Calculated properties

Task: estimate the DFT (r2SCAN) result for MgPd₁₄In in P4/mmm.
Answer: atomic volume 15.3 Å³/atom

Task: estimate the DFT (r2SCAN) result for TaRuSi in Ima2.
Answer: r2SCAN-calculated hydrogen adsorption energy ΔE_H -0.907 eV

Task: estimate the r2SCAN+D4 result for HfIrTe₄ in Pmn2₁.
Answer: net magnetic moment μ 0.00 Bohr magnetons per atom

Q: What does r2SCAN+rVV10 give for SrSc2O4 in Cmcm?
A: The electron effective mass for density of states calculations is 0.85 m0, the density of states effective mass of holes mdh is 5.55 m0, the smallest splitting between the lowest and next conduction bands near the conduction band minimum is 0.24 eV, the lightest principal electron mass is 0.50 m0, the heaviest principal electron mass is 1.53 m0 and the magnitude of the exchange splitting of the conduction band edge is 0.00 eV.

Q: What does r2SCAN+rVV10 give for NaSnSbTe₃ in Imm2?
A: The net magnetic moment μ is 0.00 Bohr magnetons per atom.

Q: What does DFT (r2SCAN) give for Ag₃SF in R3?
A: The K0 is 49 GPa.

Q: What does DFT (r2SCAN) give for Nb₁₂Ga₃Ge in Pmmm?
A: The ρ_calc is 8.45 g/cc, the E_compound − E_competing phases is 50 meV atom⁻¹, the E_coh is 5.84 eV per atom and the DOS at EF is 1.57 per eV per atom.

Task: estimate the DFT (r2SCAN) result for a (21-30)-oriented Lu₆WBi₂ surface in P-62m.
Answer: surface formation energy 1.01 J m-2

Task: estimate the r2SCANh result for Be₁₆PbSi₁₅As₁₆P₁₆ in P1.
Answer: net magnetic moment μ 0.00 Bohr magnetons per atom

Q: What does r2SCAN+U give for Mn24SnSi7O32F16 in Cm?
A: The heat of formation is -2.61 eV per atom.

Q: What does DFT (r2SCAN) give for Y₁₆Rh₁₅In in Fm-3m?
A: The heat of formation is -0.84 eV per atom.

Q: What does a fit to the RPA's screening (on r2SCAN's bands) give for copper(I) tetrathiophosphate in Pmn2₁?
A: The screening wavenumber is 1.32 Å⁻¹.

Task: estimate the DFT (r2SCAN) result for Co₂TiGe in Fm-3m.
Answer: ρ_calc 8.10 g/cc, E_compound − E_competing phases -50 meV atom⁻¹, E_coh 5.01 eV per atom and DOS at EF 0.20 per eV per atom

Task: estimate the DD-r2SCANH with spin-orbit coupling result for lutetium orthoaluminate in Pnma.
Answer: calculated electronic band gap 9.15 eV

Task: estimate the DFT (r2SCAN) result for a neutral platinum-site vacancy in Pt₃Bi₂S₂ in I2₁3 (Pt-rich).
Answer: ΔEf 0.67 eV

Q: What does DFT (r2SCAN) give for Sc3AlN2 in P63/mmc?
A: The modulus of elasticity in shear is 100 GPa and the E is 241 GPa.

Q: What does DFT (r2SCAN) give for Rh₂Sb in Pnma?
A: The heat of formation is -0.36 eV per atom.

Task: estimate the DFT (r2SCAN) result for YTa₃N₆ in P2₁/m (remark: with most of the surface rearranged).
Answer: surface energy weighted by Wulff facet area fractions 1.328 J m-2, area fraction of the dominant facet family in the Wulff shape 25 %, flatness of the crystal's equilibrium form 1.45, elongation of the Wulff shape 1.09, equilibrium crystal shape (ECS) sphericity Ψ 0.91 and ΔEf (5 nm particle) -1.167 eV per atom

Q: What does DFT (r2SCAN) give for Pr₂Ni₃P₄ in P-4m2?
A: The atomic volume is 16.3 Å³/atom.

Task: estimate the hybrid DFT (HSE06) result for LaNb₃O₉ in C2/m.
Answer: atomic volume 14.0 Å³/atom

Q: What does r2SCAN+rVV10 give for the (110) surface of YRe2SiC in Cmcm?
A: The surface formation energy is 2.49 J m-2.

Q: What does DFT (r2SCAN) give for Nd₁₁Ni₄In₉ in Cmmm?
A: The ρ_calc is 7.68 g/cc, the E_compound − E_competing phases is -8 meV atom⁻¹ and the DOS at EF is 0.57 per eV per atom.

Task: estimate the HSE06+D3 result for In4GeSe4 in Pa-3.
Answer: net magnetic moment μ 0.00 Bohr magnetons per atom

Q: What does DFT (r2SCAN) give for a (010)-oriented La₅Sn₄ surface in Pnma?
A: The surface formation energy is 0.81 J m-2.